GGA-PBE gives a substitutional Sb impurity at the Hf site in HfNi3 (P6_3/mmc) (1 in 6) a substitution energy E_sub of 1.99 eV.
optB88-vdW predicts that the (100) surface of epsilon-HfH2 (I4/mmm) (6.9 Å film) has a surface energy per unit area of 2.11 J m⁻².
GGA-PBE gives a WMo6(1 1 0) slab (C2/m) (8.7 Å film) a work function φ of 4.32 eV.
r²SCAN gives Co2O3 (R-3c) (remark: doubtful: it includes the strain energy of another functional's geometry) an E_form of -1.33 eV/atom.
rSCAN predicts that a neutral vacant Si site (site 1 of 3) in ordered LuSi2Ta0.5Nb0.5O8 (P-4m2) (24-atom cell, from the pure elements) (remark: doubtful: it includes the strain energy of another functional's geometry) has a formation energy E_f of 11.47 eV.
GGA-PBEsol predicts that an Al2MnCu(1 1 0) slab (P4/mmm) (5.9 Å film) has a mean nearest-neighbour (NN) spacing of 2.535 Å, a slab thickness between the outermost nuclei of 4.119 Å and a shortest interatomic distance of 2.529 Å.
GGA-PBEsol predicts that Pt2AuAg (C2/m) has an average DOS within approximately ±0.2 eV of the Fermi level of 0.490 states/eV per atom, a shear modulus (VRH average) of 60.44 GPa, a VRH-averaged elastic modulus E of 165.7 GPa, a VRH Poisson's ratio of 0.371, a longitudinal sound speed in the polycrystalline material of 4.011 km s⁻¹ and a shear sound speed (polycrystalline) of 1.817 km s⁻¹.
GGA-PBE predicts that a Pd6Ge2Si(10-10) slab (P-62m) (5.8 Å film) has a surface energy per unit area of 1.24 J m⁻².
PET-OMAD-S+D3(BJ) (machine-learned potential) gives ordered Al0.3In0.5Ga0.2As (Pm) a shear modulus (VRH average) of 28.80 GPa, a VRH-averaged elastic modulus E of 75.13 GPa, a frequency of the highest optical mode at Γ in the computed cell of 366.2 cm^-1, a mixing energy relative to In4GaAs5 and Al4GaAs5 in the Cm structure of 3.622 meV atom⁻¹, a VRH Poisson's ratio of 0.304 and a H_V (empirical estimate) of 4.348 GPa.
r²SCAN+rVV10 gives a nanosheet of lithium tetrachlorogallate (C2/m) (2 layers) a calculated band gap of 3.71 eV.
GGA-PBE predicts that an ordered GaAs0.5Sb0.5(0 1 0) slab (Pmc2_1) (7.3 Å film) has a mean nearest-neighbour (NN) spacing of 2.549 Å, a slab thickness between the outermost nuclei of 5.433 Å and a shortest interatomic distance of 2.512 Å.
PET-OMat-S (machine-learned potential) predicts that Hf2N2Se (P-3m1) has a volume per atom of 15.1 Å³ per atom.
GGA-PBEsol predicts that a EuMnCoAs2(1 0 0) slab (I-4m2) (5.9 Å film) has a magnetization M of 2.04 μB per atom.
HSE06@PBE predicts that ordered Cd0.5Hg0.5S (Pmn2_1) has a calculated smallest valence-to-conduction band gap at the same k-point of 1.158 eV.
GGA-PBEsol gives KAg2SbTe4 (I-42m) (remark: without LO-TO splitting) a highest Γ-point phonon frequency of 186 cm^-1.
DFT-LDA predicts that a neutral S-on-P antisite (site 2 of 2) in SnPS3 (Pc) (40-atom cell) has a total magnetization of the cell of 0.954 μ_B and a largest single-site spin moment (m_max) of 0.253 μ_B.
RPBE gives Na2LaLuO4 (I-4m2) a hole effective mass (harmonic mean over directions) of 1.148 m₀, a shear modulus (VRH average) of 46.38 GPa, a VRH-averaged elastic modulus E of 118.2 GPa, a frequency of the highest optical mode at Γ in the computed cell of 426.2 cm^-1, a VRH Poisson's ratio of 0.275 and a longitudinal sound speed in the polycrystalline material of 5.076 km s⁻¹.
GGA-PBE predicts that ordered Na0.5Li0.5TaO3 (R3) has a D_calc of 6.496 g/cm^3, a mean nearest-neighbour (NN) spacing of 1.998 Å, a cell length a of 5.332 Å, a lattice constant c of 15.20 Å and an average distance from Ta to its 3 nearest neighbors of 1.930 Å.
AM05 gives a neutral vacant Zn site in ordered Hg0.75Zn0.25Se0.5Te0.5 (P1) (32-atom cell, from the pure elements) (remark: doubtful: it includes the strain energy of another functional's geometry) a formation energy E_f of 1.97 eV.
PBE+D3(BJ) gives PdTa2S3Se3 (Cm) a volume per atom of 20.0 Å³ per atom.
GGA-PBE predicts that a neutral vacant Re site in a sheet of MoReS4 (36-atom cell, from the pure elements) (remark: doubtful: it includes the strain energy of another functional's geometry) has a formation energy E_f of 1.30 eV.
HSE predicts that ScIn2Al3Mg3O12 (Cm) (remark: doubtful: it includes the strain energy of another functional's geometry) has a mixing energy relative to InAlMgO4 and ScAlMgO4 in the R3m structure of 9.433 meV atom⁻¹.
Measurements on Si3N4 (amorphous) find a band gap of 5.0 eV (approximate value). PBE+D3(BJ) gives beta-silicon nitride (P6_3/m) a calculated band gap of 4.22 eV.
PBE+D3(BJ) predicts that a nanosheet of SnPtS2Se2 (C2/m) (2 layers) has a cleavage energy E_cl of 0.37 J m⁻².
PET-OMAD-S (machine-learned potential) gives a hafnium germanate(0 1 0) slab (Cmmm) (13.4 Å film) a surface energy per unit area of 1.19 J m⁻².
PBE+D3(BJ) predicts that a (10-10)-oriented surface of yuanjiangite (AuSn) (15.0 Å film) (remark: doubtful: it includes the strain energy of another functional's geometry) has a surface energy per unit area of 0.93 J m⁻².
PBE+rVV10L gives Na3AgF4 (Pm-3m) (remark: doubtful) a hole effective mass (harmonic mean over directions) of 1.211 m₀.
In experiments on HfN (Fm-3m), the work function is 3.7 eV. RPBE gives the (001) surface of rock-salt HfN (Fm-3m) (4.5 Å film) a work function φ of 1.92 eV.
r²SCAN gives an α-trititanium pentoxide(0 0 1) slab (5.0 Å film) a magnetization M of 0.00 μB per atom.
optB88-vdW predicts that the (11-20) surface of TlBiSeTe (R3m) (6.6 Å film) has a calculated band gap of 0.22 eV.
GGA-PBEsol predicts that a NiCuAl2(1 1 0) slab (P4/mmm) (4.1 Å film) has a work function φ of 4.49 eV.
GGA-PBEsol gives a KScBr4(0 1 0) slab (Cmmm) (10.6 Å film) an electron affinity (EA) of 4.09 eV.